Simulation summary

DFT-r2SCAN predicts that monoclinic Cd2S5Zn3 [C2] has a computed electronic band gap of 2.10 eV.

DFT-PBEsol predicts that the (001) face of monoclinic NiPd2 [C2/m] (slab thickness = 11.6 Å) has a computed electronic band gap of 0.00 eV.

DFT-HSE06 gives the (100) face of orthorhombic Ba2Bi2Mg [Cmc21] (slab thickness = 5.0 Å) a computed electronic band gap of 1.38 eV.

DFT-HSE06 predicts that the (11-20) surface of FeIr2Pd [R-3m] (4.0 Å film) has a computed electronic band gap of 0.00 eV.